Computed values

When Al2CuNiRu (I4mm) is calculated with SevenNet-l3i5 (machine-learned potential), the formation energy is -0.52 eV per atom.
We ran DFT (LDA) on La3SbTe2 (Immm) (remark: doubtful: it includes the strain energy of another functional's geometry) and found that its formation energy is -1.49 eV per atom.
We ran N12 on Ta3Si (I4/mmm) and found that its formation energy is -0.17 eV per atom. In experiments on Ta3Si (P42/n), the formation enthalpy is -37 kcal/mol (298 K).
We ran DFT-PBEsol on cotunnite-type zirconia (remark: doubtful: two programs disagree under PBEsol) and found that its formation energy is -3.46 eV per atom. In experiments on ZrO2 (monoclinic, P21/c), the formation enthalpy is -1100.6 kJ/mol (298 K).
When NbHfTiC3 (Imm2) is calculated with mBEEF, the formation energy is -0.87 eV per atom.
When ScY2Mg3 (P4/mmm) is calculated with PET-OMAD-S (machine-learned potential), the formation energy is -0.07 eV per atom.
We ran BLYP on RhZrP (F-43m) and found that its formation energy is -1.07 eV per atom.
When CdPbCaO2Br2 (Cm) is calculated with DFT-PBEsol, the formation energy is -1.65 eV per atom.